Calculated properties

* monoclinic CoGe [C2/m]: BLYP (remark: doubtful: it includes the strain energy of another functional's geometry) formation energy 0.01 eV per atom
* LaScYSbO₆ [R3, No. 146]: MS2 (remark: doubtful: it includes the strain energy of another functional's geometry) formation energy -2.88 eV per atom
* Zr₄CN₃ [C2/m, No. 12]: PET-OMat-S (machine-learned potential) formation energy -1.63 eV per atom
* Na3AgIn2 [Fd-3m]: rev-vdW-DF2 (remark: doubtful: it includes the strain energy of another functional's geometry) formation energy -0.10 eV per atom
* AuIn₄ [C2/m, No. 12]: SevenNet-0 (machine-learned potential) formation energy -0.06 eV per atom
* Hf₂NbMo₃N₆ [P6̄2m, No. 189]: r2SCAN+SOC (remark: doubtful: it includes the strain energy of another functional's geometry) formation energy -0.98 eV per atom
* NiVTe4 [P21/m]: DFT (PBEsol) formation energy -0.28 eV per atom
* GePbCSn [R3m, No. 160]: PBE+D3(BJ) formation energy 0.83 eV per atom
* ordered MoS₁.₅Se₀.₅ [Pm, No. 6], two-dimensional (2D) nanosheet, layer count 1: rVV10 formation energy -0.79 eV per atom
* 3C-SiC [F-43m]: r2SCAN meta-GGA (remark: doubtful: it includes the strain energy of another functional's geometry) formation energy -0.36 eV per atom; vs experiment: formation enthalpy = -65.3 kJ/mol (β, cubic, 298 K)
* ordered Ge₀.₅Si₀.₅SO [C2, No. 5]: r2SCAN meta-GGA formation energy -1.43 eV per atom
* CsCl-type LiHg [Pm-3m]: MACE-MPA-0 (machine-learned potential) formation energy -0.37 eV per atom; vs experiment: formation enthalpy = -88 kJ/mol
* Al₂AsPO₈ [I4̄, No. 82]: SevenNet-l3i5 (machine-learned potential) formation energy -2.32 eV per atom
* CoNi₃GeSi₃ [Pm, No. 6]: DFT (PBEsol) formation energy -0.54 eV per atom
* Ru3Ga [P63/mmc]: MACE-MPA-0 (machine-learned potential) formation energy 0.02 eV per atom
* NbWMo₂S₈ [P6̄m2, No. 187]: DFT-LDA formation energy -1.12 eV per atom
* SnGe₂SeTe₂ [P3m1, No. 156]: PET-MAD-S 1.6 (machine-learned potential) formation energy -0.16 eV per atom
* 4H-CdI₂ [P6₃mc, No. 186]: DFT-LDA formation energy -0.89 eV per atom; vs experiment: CdI2 (phase not stated): formation enthalpy = -48.6 kcal/mol (298 K)
* BaPb₃ [R3̄m, No. 166]: DFT-LDA formation energy -0.46 eV per atom; vs experiment: formation enthalpy = -176 kJ/mol
* 2H-TaS2 [P63/mmc], sheet, 1 layer: DFT (PBE) (remark: doubtful: it includes the strain energy of another functional's geometry) formation energy -1.08 eV per atom
* ordered CsPbCl₁.₅Br₁.₅ [Pmmm, No. 47]: DFT-LDA formation energy -1.58 eV per atom
* ScAlBr₅Cl [P1, No. 1]: PW91 (remark: doubtful: it includes the strain energy of another functional's geometry) formation energy -1.49 eV per atom
* Li₄Mg₈GaAg₃ [Pm3̄m, No. 221]: PET-MAD-S 1.6 (machine-learned potential) formation energy -0.21 eV per atom
* CrTiHfN₃ [Imm2, No. 44]: MACE-MPA-0 (machine-learned potential) formation energy -1.32 eV per atom